{"compound": "orthorhombic RuCoCu4Au3", "space_group": "Imm2", "method": "r2SCAN", "electronic density of states near the Fermi level (within about 0.4 eV) [states/eV per atom]": 0.506, "spin polarisation of the electronic states near the Fermi level [%]": -41.23, "max. atomic spin moment ms [Bohr magnetons]": 2.181}